DFT results

When solid Ni(C7H14NS2)2 (C7H14NS2 has SMILES CCCN(CCC)C(=S)[S-]) (P-1 molecular crystal, primitive cell of 2 formula units, disorder represented by an ordered model) is calculated with r2SCAN+rVV10//rev-vdW-DF2 (remark: the same calculation in rev-vdW-DF2 missed its lab check on differences between like compounds; melting and decomposition are ignored), the base-10 logarithm of the vapor pressure in Pa at 200 °C is -0.2.
When solid C16H36N2O2Sb2 (SMILES CC(C)(C)[O][Sb]12=[Sb]([O]C(C)(C)C)([N]1C(C)(C)C)[N]2C(C)(C)C) (molecular solid crystallizing in P21/c, primitive cell containing 2 formula units) is calculated with rev-vdW-DF2 (remark: this method missed its lab check on differences between like compounds; melting and decomposition are ignored; this functional's sublimation energies depend on the pseudopotentials), the base-10 logarithm of the vapor pressure in Pa at 25 °C is -4.8, the base-10 logarithm of the vapor pressure in Pa at 100 °C is -0.3, the base-10 logarithm of the vapor pressure in Pa at 150 °C is 1.8, the base-10 logarithm of the vapor pressure in Pa at 200 °C is 3.4 and the equilibrium sublimation temperature at p = 1 Torr is 432 K.
We ran r2SCAN-D4//rev-vdW-DF2 on solid In(tBu)3 (molecular solid crystallizing in P21/c, primitive cell containing 4 formula units) (remark: the same calculation in rev-vdW-DF2 missed its lab check on differences between like compounds; melting and decomposition are ignored; this method overstates metal-organics' vapor pressures, on average over tenfold; a very soft mode may overstate the entropy and pressure) and found that its base-10 logarithm of the vapor pressure in Pa at 0 °C is 1.3, its base-10 logarithm of the vapor pressure in Pa at 25 °C is 2.6, its base-10 logarithm of the vapor pressure in Pa at 50 °C is 3.7, its base-10 logarithm of the vapor pressure in Pa at 100 °C is 5.5 and its equilibrium sublimation temperature at p = 1 Torr is 289 K.
We ran r2SCAN+rVV10//rev-vdW-DF2 on bulk solid BeCl<sub>2</sub> (framework structure, space group I41/acd, 16 formula units per primitive cell) (remark: the same calculation in rev-vdW-DF2 missed its lab check on differences between like compounds; melting and decomposition are ignored) and found that its base-10 logarithm of the vapor pressure in Pa at 25 °C is -9.7, its base-10 logarithm of the vapor pressure in Pa at 250 °C is 0.5, its base-10 logarithm of the vapor pressure in Pa at 300 °C is 1.7, its base-10 logarithm of the vapor pressure in Pa at 350 °C is 2.8 and its equilibrium sublimation temperature at p = 1 Torr is 590 K.
When solid Pd(C8H8F6NO2)2 (C8H8F6NO2 has SMILES COCCN=C(C=C([O-])C(F)(F)F)C(F)(F)F) (P-1 molecular crystal, primitive cell of 2 formula units, disorder represented by an ordered model) is calculated with PBE0-D4//rev-vdW-DF2 (remark: the same calculation in rev-vdW-DF2 missed its lab check on differences between like compounds; melting and decomposition are ignored; this method overstates metal-organics' vapor pressures, on average over tenfold), the base-10 logarithm of the vapor pressure in Pa at 25 °C is -0.7, the base-10 logarithm of the vapor pressure in Pa at 100 °C is 3.2, the base-10 logarithm of the vapor pressure in Pa at 150 °C is 5.1, the base-10 logarithm of the vapor pressure in Pa at 200 °C is 6.5 and the equilibrium sublimation temperature at p = 1 Torr is 348 K.
When solid Mn(C10H27Si3)(C9H21Si2) (C10H27Si3 has SMILES C[Si](C)(C)[C-]([Si](C)(C)C)[Si](C)(C)C, C9H21Si2 has SMILES C[Si](C)(C)C=C[CH-][Si](C)(C)C) (molecular solid crystallizing in P-1, primitive cell containing 2 formula units) is calculated with r2SCAN+rVV10//rev-vdW-DF2 (remark: the same calculation in rev-vdW-DF2 missed its lab check on differences between like compounds; melting and decomposition are ignored), the base-10 logarithm of the vapor pressure in Pa at 25 °C is -5.5, the base-10 logarithm of the vapor pressure in Pa at 125 °C is 0.4, the base-10 logarithm of the vapor pressure in Pa at 175 °C is 2.4, the base-10 logarithm of the vapor pressure in Pa at 225 °C is 3.9 and the equilibrium sublimation temperature at p = 1 Torr is 441 K.
When solid Pd(C7H5O2)2 (C7H5O2 has SMILES O=c1cccccc1[O-]) (molecular solid crystallizing in P21/c, primitive cell containing 4 formula units) is calculated with r2SCAN+rVV10//rev-vdW-DF2 (remark: the same calculation in rev-vdW-DF2 missed its lab check on differences between like compounds; melting and decomposition are ignored), the base-10 logarithm of the vapor pressure in Pa at 25 °C is -11.9, the base-10 logarithm of the vapor pressure in Pa at 225 °C is -0.6, the base-10 logarithm of the vapor pressure in Pa at 275 °C is 0.9, the base-10 logarithm of the vapor pressure in Pa at 325 °C is 2.2 and the equilibrium sublimation temperature at p = 1 Torr is 595 K.
When solid Cu(C7H11N2)(C6H12) (C7H11N2 has SMILES CC([NH-])=CC1=NCCC1, C6H12 has SMILES C=CC(C)(C)C) (molecular crystal, space group P212121, 4 formula units per primitive cell) is calculated with rev-vdW-DF2 (remark: this method missed its lab check on differences between like compounds; melting and decomposition are ignored; this method overstates metal-organics' vapor pressures, on average over tenfold; this functional's sublimation energies depend on the pseudopotentials), the base-10 logarithm of the vapor pressure in Pa at 25 °C is -2.2, the base-10 logarithm of the vapor pressure in Pa at 75 °C is 0.5, the base-10 logarithm of the vapor pressure in Pa at 125 °C is 2.5, the base-10 logarithm of the vapor pressure in Pa at 175 °C is 4.1 and the equilibrium sublimation temperature at p = 1 Torr is 387 K.
We ran rev-vdW-DF2 on solid Bi2(Et)4 (molecular crystal, space group P21/c, 2 formula units per primitive cell) (remark: this method missed its lab check on differences between like compounds; melting and decomposition are ignored; this method overstates metal-organics' vapor pressures, on average over tenfold; this functional's sublimation energies depend on the pseudopotentials) and found that its base-10 logarithm of the vapor pressure in Pa at 0 °C is -0.7, its base-10 logarithm of the vapor pressure in Pa at 25 °C is 0.8, its base-10 logarithm of the vapor pressure in Pa at 50 °C is 2.1, its base-10 logarithm of the vapor pressure in Pa at 100 °C is 4.2 and its equilibrium sublimation temperature at p = 1 Torr is 323 K.
When solid Ti(C6H10NO2)2(OtBu)2 (C6H10NO2 has SMILES CC([O-])=CC(=O)N(C)C) (molecular solid crystallizing in C2/c, primitive cell containing 2 formula units) is calculated with r2SCAN-D4//rev-vdW-DF2 (remark: the same calculation in rev-vdW-DF2 missed its lab check on differences between like compounds; melting and decomposition are ignored; this method overstates metal-organics' vapor pressures, on average over tenfold), the base-10 logarithm of the vapor pressure in Pa at 25 °C is -3.2, the base-10 logarithm of the vapor pressure in Pa at 100 °C is 1.5, the base-10 logarithm of the vapor pressure in Pa at 150 °C is 3.7, the base-10 logarithm of the vapor pressure in Pa at 200 °C is 5.5 and the equilibrium sublimation temperature at p = 1 Torr is 385 K.